crystal	space group	case	method	remark	result
MgO	Fm-3m	N on O's site next to a vacancy of Mg, charge +1, spin 1, about Cs symmetry, nucleus: O with 1 N at 1.30 Å and 4 Mg at 2.16 to 2.45 Å, 1.3 Å from the atom with the most spin	HSE	-	p-projected spin magnetization within the atom's PAW sphere 0.267 electrons
hafnium oxide (HfO2)	Pca21	defect pair of F incorporated on the O sublattice and Sc incorporated on the Hf sublattice (F_O–Sc_Hf), charge +1, spin 1/2, on the O site with 3 Hf at a mean 2.10 Å, about C1 symmetry, nucleus: O with 3 Hf at 2.03 to 2.23 Å, 2.56 Å from the atom with the most spin	HSE	a lower, rearranged state exists; the electron may be partly the host's own	p-projected spin magnetization within the atom's PAW sphere 0.089 electrons
titanium nitride (TiN)	Fm-3m	(153) facet, unreconstructed, vicinal to Ti-ended (111), second lowest-energy edge termination in PBEsol at midway chemical potentials, whose least coordinated atom is Ti with 2 neighbours, stoichiometric	LDA on rescaled PBEsol geometries	not checked against measurements	γ_surf (chemical potentials midway between the pure elements' limits) 4.18 J/m^2
RuF5(ads) on Zn-precovered Ru(0001) with an Zn areal density of 15.7 × 10^14 cm⁻²	-	1.02 nm² cell	rev-vdW-DF2	an adsorbed state may be short-lived; it may split as it lands	Bader net charge Q_ads -1.84 e; change in surface work function after adsorption 1.13 eV; ω_max of the adsorbate (harmonic) 617 cm⁻¹
cubic diamond (C)	-	Mn on a lattice site, charge 0, spin 1/2, about D2d symmetry, nucleus: Mn with 12 C at 1.76 to 2.57 Å, part of the defect and with the most spin	HSE	transition-metal guests' couplings missed their lab check; the orbital term is left out, and may be large	isotropic hyperfine constant a of ⁵⁵Mn -26.4 MHz; dipolar part T of the ⁵⁵Mn hyperfine interaction (A∥ = a_iso + 2T) 134 MHz
near-interfacial V_O in an amorphous ZrO2/SiO2 bilayer, both layers amorphous	-	4.1 Å into the amorphous SiO2 from interface 2, at a site bonded to 2 Si	HISS	one site in one model; not converged with the cell's size; the same calculation in HSE06 missed its lab check	spacing of the (q/q−1) and (q+1/q) charge transition levels, U_eff = ε(q/q−1) − ε(q+1/q), at q = +1 -1.84 eV
bare anatase TiO2(101)	-	ordered monolayer of the carboxylic acid C12H22O2 (R-COOH → RCOO* + H*, R = undec-10-enyl, H* on a surface anion), 3.45 molecules per nm², 2 per cell	rev-vdW-DF2	this kind of calculation missed its lab check; such tilts were far too large	mean θ_tilt (tail axis to surface normal) 50.5 deg
regular Hf–O bond near the HfO2/Si(001) interface	-	1.7 Å into the amorphous HfO2 from interface 1, the upper (001) face of Si against HfO2, total charge 0, reaction: Hf-O + NH3 → Hf-NH2 + H-O	HSE	one path at one site in one model; the bonds that change differ from those named; not checked against measurements	forward activation energy 1.51 eV; backward barrier 0.43 eV; total-energy change from initial to final state 1.08 eV
Si(111), with one H on each top Si atom	-	etch step Cl2(g) → Cl (on a further Si) + Cl (on its neighbour Si), with the surface's Si-Si and Si-Si parted, and Si-H formed (the first reaction of Cl2 near the Si-Si back bond of (*Si)3SiH), 1.15 nm² cell	RPBE//r²SCAN+rVV10	r2SCAN+rVV10 missed its lab check on barriers; another bond may react more easily	activation barrier relative to the adsorbed state 0.62 eV; transition-state energy relative to the separated reactants 0.76 eV; barrier height for the reverse reaction 1.16 eV; maximum energy climb along the reaction path, from any state to a later one 0.76 eV
substitutional V on the Mo site in amorphous MoN	-	mean over sites	RPBE on r²SCAN geometries	not checked against measurements; a learned potential made the glass; only 2 sites gave a value; sites were chosen for an easy hop of the host's atom	solute–vacancy binding energy for an adjacent Mo vacancy (positive = attraction) -0.08 eV; Q − Q_self for the vacancy hop, with Mo as the self-diffusing atom (barrier difference less binding) -0.12 eV
wurtzite AlN	-	defect pair of B incorporated on the Al sublattice and Sc incorporated on the Al sublattice (B_Al–Sc_Al), charge -1, spin 1/2, about C1 symmetry	DD-PBE0 on HSE06 geometries	-	summed spin population Σρ(Al) 0.35 electrons; summed spin population Σρ(B) 0.03 electrons; summed spin population Σρ(N) 0.28 electrons; summed spin population Σρ(Sc) 0.34 electrons
amorphous phase of Zn2SiO4	-	reaction Si-O + CH3OH → Si-OCH3 + H-O of one molecule with one Si-O bond, at one 1.66 Å bond picked as typical, with the attacked Si bonded to 4 O, and the leaving O to 2 Si and 1 Zn at angles of 120° and 121° to the bond	r²SCAN+rVV10	a learned potential made the glass; other bonds change too; includes a lasting rearrangement of the glass; a higher saddle may lie on the way	zero-point energy (ZPE) contribution to the transition state energy, referenced to the isolated molecule and the empty glass 0.10 eV
orthorhombic Sb2Se3	Pnma	P incorporated on the Sb sublattice (P_Sb), on the 4c site with 6 Se neighbours at a mean 2.95 Å, with the pure elements as reservoirs	HSE	not checked against measurements	E_form at the VBM (q = +2) 0.13 eV
ordered In0.5Al0.5P	P-4m2	Zr incorporated on the Al sublattice (Zr_Al)	DD-RSH-CAM	this method missed its lab check on levels	full width at half maximum of the emission band at 300 K for hole capture at charge 0 0.22 eV
silylated SiO2 (α-cristobalite, (101) face) with 2.4 –OSi(CH₃)₃ and 2.4 residual OH per nm²	-	B atom (in BH3; bonded to 3 H, and to C and Si of the surface) of reacted BH3 (turned into CH6B (with CH3 from the slab, on Si)), coverage 0.61 per nm²	r²SCAN+rVV10	one of several forms of this termination; other products may be lower	shortest B–H bond 1.21 Å; max. B-H bond distance 1.30 Å; interatomic distance of the B-C bond (adsorbate to substrate) 1.60 Å; interatomic distance of the B-Si bond (adsorbate to substrate) 2.27 Å; height along the surface normal, measured from the adsorbate-free slab's topmost heavy atom -1.2 Å
HfO2/SiO2 on a (001)-oriented silicon substrate	-	Hf atom (bonded to 6 O at 2.02 to 2.31 Å; 2.2 Å from the defect's centre; 1.3 Å into the amorphous HfO2 from the SiO2/HfO2 interface nearest the channel's upper face) at an O vacancy (charge +2; 0.1 Å into the amorphous HfO2 from the SiO2/HfO2 interface nearest the channel's upper face) in a stack	HSE	one small model of the interface; includes a wider rearrangement of the stack; atoms move off their sites	ground-state Hf partial charge from intrinsic atomic orbitals 1.57 e